r2SCAN gives NbIn (space group #11) an electron-phonon interaction constant lambda of 0.241 and an electron MFP at room temperature of 10.30 nm. TASK predicts that Mo2O3 (space group #167) (+1.5% axial strain in the [11-20] direction) has a density of states within about 0.2 eV of the Fermi energy of 0.132 states/eV per atom. LDA predicts that SrAl2S4 (space group #97) (+1.6% equibiaxial strain in (110), other strain components zero) has a theoretical band gap of 3.51 eV. r2SCAN predicts that PdAl2F6 (space group #225) (remark: doubtful: two programs disagree under PBEsol) has a ρ of 3.121 g cm⁻³, an a of 8.358 Å and an avg. NN distance at the Al site (12 neighbors) of 2.960 Å. WC gives Sr2ZrAlO6 (space group #225) a density of states within about 0.2 eV of the Fermi energy of 0.466 states/eV per atom. PBEsol predicts that TiV2Mn3 (space group #123) (remark: without LO-TO splitting) has a highest-frequency Γ mode without LO–TO splitting of 363 cm-1. PET-OMat-S+D3(BJ) (machine-learned potential) predicts that InGaAl2Sb4 (space group #111) has a lowest zone-center optical phonon frequency (negative if imaginary) of 36.06 cm-1. DD-PBE0 gives ScGaAlN3 (space group I4mm) a theoretical band gap of 1.54 eV.